HSE06 predicts that N on O's site next to interstitial H in monoclinic HfO2 [P21/c] (charge +1, spin 1/2, on the O site with 3 Hf at a mean 2.08 Å, about C1 symmetry, nucleus: Hf with 6 O at 2.05 to 2.24 Å and 1 N at 2.17 Å, 2.17 Å from the atom with the most spin) (remark: this charge is never the stable one; the isotropic part lacks core polarization) has a ¹⁷⁷Hf HFC principal value A_ii (lowest in magnitude) of -16.0 MHz, a ¹⁷⁷Hf HFC principal value A_ii (second largest in magnitude) of -16.8 MHz and a largest-magnitude principal value of the ¹⁷⁷Hf hyperfine tensor of -17.5 MHz.